Calculated properties

compound  case  theory  remark  result
silicon dangling bond (three carbon neighbors) with added hydrogen near the interface between SiO<sub>2</sub> and the polar faces of 4H-SiC (model 2)  0.8 Å inside 4H-SiC from interface 1, SiO<sub>2</sub>/4H-SiC on the (0001) Si face  hybrid DFT (HSE06)  one site in one model; a lower structure may be missing; this method missed its lab check  binding energy E<sub>b</sub> referenced to an isolated H atom, positive for a bound state, with the defect charge unchanged at 0 3.74 eV; hydrogen binding energy referenced to the isolated atom (ε<sub>F</sub> = E<sub>VBM</sub> of 4H-SiC, positive if favorable) 1.97 eV; hydrogen binding energy referenced to the isolated atom (Fermi energy at the center of the 4H-SiC bandgap, positive if favorable) 3.54 eV; hydrogen binding energy referenced to the isolated atom in the n-type limit (Fermi energy at the CBM of 4H-SiC, positive if favorable) 3.54 eV
near-interfacial V_O defect with one H atom added, a-HfO<sub>2</sub> on a-In<sub>2</sub>O<sub>3</sub>  at a depth of 6.5 Å in amorphous In<sub>2</sub>O<sub>3</sub> from interface 1  hybrid DFT (HSE06)  one site in one model; not checked against measurements  binding energy E<sub>b</sub> referenced to an isolated H atom, positive for a bound state, with the defect charge unchanged at +1 2.83 eV